Simulation summary

[PBEsol ΔSCF on r²SCAN+rVV10 geometries] Mo(110), with half a layer of O in threefold hollows (2×1), surface Mo atom (bonded to O and 10 Mo, and to N of the adsorbate; 1.2 Å below the adsorbate-free surface's top heavy atom; one of 2 alike) beside intact adsorbed N2O, coverage 0.89 per nm² (remark: at best metastable, as a reacted form is lower): BE(Mo 3d5/2) relative to the Fermi edge with single-line experimental calibration = 228.00 eV, ΔEB(Mo 3d5/2) relative to the substrate line = 0.10 eV